DFT results

HSE06 run on Eu2Co2GeC (Immm) finished: calculated band gap = 0.00 eV